Relaxed structures from a DFT study of these cases, among others:
- a bilayer of BiTeCl (Cl-Bi-Te from the bottom) on BiTeCl (Te-Bi-Cl from the bottom) in AbC AbC stacking; sites lettered from the bottom, anions in capitals
- a bilayer of BiTeCl (Cl-Bi-Te from the bottom) on BiTeCl (Te-Bi-Cl from the bottom) in AbC BcA stacking; sites lettered from the bottom, anions in capitals
- a bilayer of BiTeCl (Cl-Bi-Te from the bottom) on BiTeCl (Te-Bi-Cl from the bottom) midway between AbC AbC and AbC BcA stacking; sites lettered from the bottom, anions in capitals
- a bilayer of BiTeCl (Cl-Bi-Te from the bottom) on BiTeCl (Te-Bi-Cl from the bottom) in AbC CaB stacking; sites lettered from the bottom, anions in capitals
- a bilayer of BiTeCl (Cl-Bi-Te from the bottom) on BiTeCl (Te-Bi-Cl from the bottom) sliding from AbC AbC to AbC BcA stacking; sites lettered from the bottom, anions in capitals
- a bilayer of BiTeCl (Cl-Bi-Te from the bottom) on BiTeCl (Te-Bi-Cl from the bottom) with its upper layer shifted 1/6 of the cell's long diagonal from AbC CaB stacking; sites lettered from the bottom, anions in capitals
- a bilayer of BiTeCl (Cl-Bi-Te from the bottom) on BiTeCl (Te-Bi-Cl from the bottom) with its upper layer shifted 5/12 of the cell's long diagonal from AbC CaB stacking; sites lettered from the bottom, anions in capitals
- a bilayer of BiTeCl (Cl-Bi-Te from the bottom) on BiTeCl (Te-Bi-Cl from the bottom) with its upper layer shifted 7/12 of the cell's long diagonal from AbC CaB stacking; sites lettered from the bottom, anions in capitals

They can include metastable forms, forms that only their symmetry keeps from distorting, and reference structures, such as a clean host or a free molecule. Many lattices were held, and may come from another functional.

A free-standing sheet (2 Bi, 2 Cl and 2 Te atoms), relaxed in r2SCAN+rVV10:
6
Lattice="3.6778 -2.1234 0 3.6778 2.1234 0 0 0 24" pbc="T T F"
Te 0 0 6.808
Bi 2.452 0 8.577
Cl 4.904 0 10.193
Cl 4.904 0 13.807
Bi 0 0 15.423
Te 2.452 0 17.192

A free-standing sheet (2 Bi, 2 Cl and 2 Te atoms), relaxed in r2SCAN+rVV10 with the layers' lateral shift held:
6
Lattice="3.6778 -2.1234 0 3.6778 2.1234 0 0 0 24" pbc="T T F"
Te 0.004 0 6.974
Bi 2.464 0 8.742
Cl 4.888 0 10.357
Cl 6.146 0 13.643
Bi 1.214 0 15.258
Te 3.674 0 17.026

A free-standing sheet (2 Bi, 2 Cl and 2 Te atoms), relaxed in r2SCAN+rVV10:
6
Lattice="3.6778 -2.1234 0 3.6778 2.1234 0 0 0 24" pbc="T T F"
Te 0 0 7.26
Bi 2.452 0 9.029
Cl 4.904 0 10.641
Cl 0 0 13.359
Bi 2.452 0 14.971
Te 4.904 0 16.74

A free-standing sheet (2 Bi, 2 Cl and 2 Te atoms), relaxed in r2SCAN+rVV10 with the layers' lateral shift held:
6
Lattice="3.6778 -2.1234 0 3.6778 2.1234 0 0 0 24" pbc="T T F"
Te 7.353 0 7.208
Bi 2.443 0 8.976
Cl 4.915 0 10.588
Cl 0.602 0 13.412
Bi 3.073 0 15.024
Te 5.519 0 16.792

A free-standing sheet (2 Bi, 2 Cl and 2 Te atoms), relaxed in r2SCAN+rVV10 with the layers' lateral shift held:
6
Lattice="3.6778 -2.1234 0 3.6778 2.1234 0 0 0 24" pbc="T T F"
Te 0 0 7.176
Bi 2.45 0 8.945
Cl 4.905 0 10.555
Cl 1.224 0 13.445
Bi 3.68 0 15.055
Te 6.129 0 16.824

A free-standing sheet (2 Bi, 2 Cl and 2 Te atoms), relaxed in r2SCAN+rVV10 with the layers' lateral shift held:
6
Lattice="3.6778 -2.1234 0 3.6778 2.1234 0 0 0 24" pbc="T T F"
Te 0.003 0 7.233
Bi 2.456 0 9.001
Cl 4.896 0 10.609
Cl 1.847 0 13.391
Bi 4.287 0 14.999
Te 6.739 0 16.767

A free-standing sheet (2 Bi, 2 Cl and 2 Te atoms), relaxed in r2SCAN+rVV10:
6
Lattice="3.6778 -2.1234 0 3.6778 2.1234 0 0 0 24" pbc="T T F"
Te 0 0 7.301
Bi 2.452 0 9.069
Cl 4.904 0 10.673
Cl 2.452 0 13.327
Bi 4.904 0 14.931
Te 0 0 16.699

A free-standing sheet (2 Bi, 2 Cl and 2 Te atoms), relaxed in r2SCAN+rVV10 with the layers' lateral shift held:
6
Lattice="3.6778 -2.1234 0 3.6778 2.1234 0 0 0 24" pbc="T T F"
Te 7.351 0 6.977
Bi 2.441 0 8.746
Cl 4.919 0 10.36
Cl 3.662 0 13.64
Bi 6.141 0 15.254
Te 1.231 0 17.023

A free-standing sheet (2 Bi, 2 Cl and 2 Te atoms), relaxed in rev-vdW-DF2:
6
Lattice="3.6807 -2.125 0 3.6807 2.125 0 0 0 25" pbc="T T F"
Te 0 0 7.295
Bi 2.454 0 9.085
Cl 4.908 0 10.714
Cl 4.908 0 14.286
Bi 0 0 15.915
Te 2.454 0 17.705

A free-standing sheet (2 Bi, 2 Cl and 2 Te atoms), relaxed in rev-vdW-DF2 with the layers' lateral shift held:
6
Lattice="3.6807 -2.125 0 3.6807 2.125 0 0 0 25" pbc="T T F"
Te 0.005 0 7.454
Bi 2.465 0 9.244
Cl 4.892 0 10.872
Cl 6.15 0 14.128
Bi 1.216 0 15.756
Te 3.676 0 17.546

A free-standing sheet (2 Bi, 2 Cl and 2 Te atoms), relaxed in rev-vdW-DF2:
6
Lattice="3.6807 -2.125 0 3.6807 2.125 0 0 0 25" pbc="T T F"
Te 0 0 7.748
Bi 2.454 0 9.537
Cl 4.908 0 11.161
Cl 0 0 13.839
Bi 2.454 0 15.463
Te 4.908 0 17.252

A free-standing sheet (2 Bi, 2 Cl and 2 Te atoms), relaxed in rev-vdW-DF2 with the layers' lateral shift held:
6
Lattice="3.6807 -2.125 0 3.6807 2.125 0 0 0 25" pbc="T T F"
Te 7.358 0 7.689
Bi 2.446 0 9.479
Cl 4.918 0 11.104
Cl 0.603 0 13.896
Bi 3.075 0 15.521
Te 5.524 0 17.311

A free-standing sheet (2 Bi, 2 Cl and 2 Te atoms), relaxed in rev-vdW-DF2 with the layers' lateral shift held:
6
Lattice="3.6807 -2.125 0 3.6807 2.125 0 0 0 25" pbc="T T F"
Te 0 0 7.648
Bi 2.452 0 9.437
Cl 4.91 0 11.061
Cl 1.225 0 13.939
Bi 3.683 0 15.563
Te 6.134 0 17.352

A free-standing sheet (2 Bi, 2 Cl and 2 Te atoms), relaxed in rev-vdW-DF2 with the layers' lateral shift held:
6
Lattice="3.6807 -2.125 0 3.6807 2.125 0 0 0 25" pbc="T T F"
Te 0.003 0 7.693
Bi 2.457 0 9.482
Cl 4.901 0 11.104
Cl 1.847 0 13.896
Bi 4.291 0 15.518
Te 6.745 0 17.307

A free-standing sheet (2 Bi, 2 Cl and 2 Te atoms), relaxed in rev-vdW-DF2:
6
Lattice="3.6807 -2.125 0 3.6807 2.125 0 0 0 25" pbc="T T F"
Te 0 0 7.756
Bi 2.454 0 9.545
Cl 4.908 0 11.164
Cl 2.454 0 13.836
Bi 4.908 0 15.455
Te 0 0 17.244

A free-standing sheet (2 Bi, 2 Cl and 2 Te atoms), relaxed in rev-vdW-DF2 with the layers' lateral shift held:
6
Lattice="3.6807 -2.125 0 3.6807 2.125 0 0 0 25" pbc="T T F"
Te 7.356 0 7.456
Bi 2.444 0 9.245
Cl 4.922 0 10.872
Cl 3.666 0 14.128
Bi 6.144 0 15.755
Te 1.232 0 17.544

A free-standing sheet (2 Bi, 2 Cl and 2 Te atoms), relaxed in optB86b-vdW:
6
Lattice="3.6683 -2.1179 0 3.6683 2.1179 0 0 0 25" pbc="T T F"
Te 0 0 7.296
Bi 2.446 0 9.089
Cl 4.891 0 10.723
Cl 4.891 0 14.277
Bi 0 0 15.911
Te 2.446 0 17.704

A free-standing sheet (2 Bi, 2 Cl and 2 Te atoms), relaxed in optB86b-vdW with the layers' lateral shift held:
6
Lattice="3.6683 -2.1179 0 3.6683 2.1179 0 0 0 25" pbc="T T F"
Te 0.005 0 7.456
Bi 2.458 0 9.249
Cl 4.873 0 10.881
Cl 6.131 0 14.119
Bi 1.211 0 15.751
Te 3.663 0 17.544

A free-standing sheet (2 Bi, 2 Cl and 2 Te atoms), relaxed in optB86b-vdW:
6
Lattice="3.6683 -2.1179 0 3.6683 2.1179 0 0 0 25" pbc="T T F"
Te 0 0 7.734
Bi 2.446 0 9.527
Cl 4.891 0 11.156
Cl 0 0 13.844
Bi 2.446 0 15.473
Te 4.891 0 17.266

A free-standing sheet (2 Bi, 2 Cl and 2 Te atoms), relaxed in optB86b-vdW with the layers' lateral shift held:
6
Lattice="3.6683 -2.1179 0 3.6683 2.1179 0 0 0 25" pbc="T T F"
Te 7.334 0 7.683
Bi 2.438 0 9.476
Cl 4.902 0 11.105
Cl 0.6 0 13.895
Bi 3.065 0 15.524
Te 5.506 0 17.317

A free-standing sheet (2 Bi, 2 Cl and 2 Te atoms), relaxed in optB86b-vdW with the layers' lateral shift held:
6
Lattice="3.6683 -2.1179 0 3.6683 2.1179 0 0 0 25" pbc="T T F"
Te 0 0 7.64
Bi 2.444 0 9.433
Cl 4.893 0 11.062
Cl 1.221 0 13.938
Bi 3.67 0 15.567
Te 6.114 0 17.36

A free-standing sheet (2 Bi, 2 Cl and 2 Te atoms), relaxed in optB86b-vdW with the layers' lateral shift held:
6
Lattice="3.6683 -2.1179 0 3.6683 2.1179 0 0 0 25" pbc="T T F"
Te 0.003 0 7.685
Bi 2.449 0 9.478
Cl 4.884 0 11.105
Cl 1.841 0 13.895
Bi 4.276 0 15.522
Te 6.722 0 17.315

A free-standing sheet (2 Bi, 2 Cl and 2 Te atoms), relaxed in optB86b-vdW:
6
Lattice="3.6683 -2.1179 0 3.6683 2.1179 0 0 0 25" pbc="T T F"
Te 0 0 7.745
Bi 2.446 0 9.537
Cl 4.891 0 11.161
Cl 2.446 0 13.839
Bi 4.891 0 15.463
Te 0 0 17.255

A free-standing sheet (2 Bi, 2 Cl and 2 Te atoms), relaxed in optB86b-vdW with the layers' lateral shift held:
6
Lattice="3.6683 -2.1179 0 3.6683 2.1179 0 0 0 25" pbc="T T F"
Te 7.331 0 7.455
Bi 2.435 0 9.249
Cl 4.907 0 10.88
Cl 3.652 0 14.12
Bi 6.124 0 15.751
Te 1.228 0 17.545

A free-standing sheet (2 Bi, 2 Cl and 2 Te atoms), relaxed in LDA:
6
Lattice="3.6227 -2.0915 0 3.6227 2.0915 0 0 0 24" pbc="T T F"
Te 0 0 6.915
Bi 2.415 0 8.684
Cl 4.83 0 10.271
Cl 4.83 0 13.729
Bi 0 0 15.316
Te 2.415 0 17.085

A free-standing sheet (2 Bi, 2 Cl and 2 Te atoms), relaxed in LDA with the layers' lateral shift held:
6
Lattice="3.6227 -2.0915 0 3.6227 2.0915 0 0 0 24" pbc="T T F"
Te 0.002 0 7.064
Bi 2.421 0 8.834
Cl 4.822 0 10.42
Cl 6.046 0 13.58
Bi 1.201 0 15.166
Te 3.62 0 16.936

A free-standing sheet (2 Bi, 2 Cl and 2 Te atoms), relaxed in LDA:
6
Lattice="3.6227 -2.0915 0 3.6227 2.0915 0 0 0 24" pbc="T T F"
Te 0 0 7.368
Bi 2.415 0 9.138
Cl 4.83 0 10.725
Cl 0 0 13.275
Bi 2.415 0 14.862
Te 4.83 0 16.632

A free-standing sheet (2 Bi, 2 Cl and 2 Te atoms), relaxed in LDA with the layers' lateral shift held:
6
Lattice="3.6227 -2.0915 0 3.6227 2.0915 0 0 0 24" pbc="T T F"
Te 7.243 0 7.31
Bi 2.408 0 9.079
Cl 4.839 0 10.665
Cl 0.595 0 13.335
Bi 3.026 0 14.921
Te 5.436 0 16.69

A free-standing sheet (2 Bi, 2 Cl and 2 Te atoms), relaxed in LDA with the layers' lateral shift held:
6
Lattice="3.6227 -2.0915 0 3.6227 2.0915 0 0 0 24" pbc="T T F"
Te 0 0 7.273
Bi 2.413 0 9.042
Cl 4.832 0 10.626
Cl 1.206 0 13.374
Bi 3.625 0 14.958
Te 6.037 0 16.727

A free-standing sheet (2 Bi, 2 Cl and 2 Te atoms), relaxed in LDA with the layers' lateral shift held:
6
Lattice="3.6227 -2.0915 0 3.6227 2.0915 0 0 0 24" pbc="T T F"
Te 0.003 0 7.327
Bi 2.417 0 9.096
Cl 4.825 0 10.677
Cl 1.816 0 13.323
Bi 4.224 0 14.904
Te 6.639 0 16.673

A free-standing sheet (2 Bi, 2 Cl and 2 Te atoms), relaxed in LDA:
6
Lattice="3.6227 -2.0915 0 3.6227 2.0915 0 0 0 24" pbc="T T F"
Te 0 0 7.401
Bi 2.415 0 9.17
Cl 4.83 0 10.748
Cl 2.415 0 13.252
Bi 4.83 0 14.83
Te 0 0 16.599

A free-standing sheet (2 Bi, 2 Cl and 2 Te atoms), relaxed in LDA with the layers' lateral shift held:
6
Lattice="3.6227 -2.0915 0 3.6227 2.0915 0 0 0 24" pbc="T T F"
Te 7.243 0 7.068
Bi 2.41 0 8.837
Cl 4.838 0 10.423
Cl 3.615 0 13.577
Bi 6.043 0 15.163
Te 1.21 0 16.932

A free-standing sheet (2 Bi, 2 Cl and 2 Te atoms), relaxed in r2SCAN+rVV10 with the layers' lateral shift held:
6
Lattice="3.6778 -2.1234 0 3.6778 2.1234 0 0 0 24" pbc="T T F"
Te 3.678 2.118 7.081
Bi 2.45 -0.012 8.849
Cl 4.905 0.018 10.463
Cl 1.224 0.513 13.537
Bi 3.68 0.543 15.151
Te 6.129 0.536 16.919
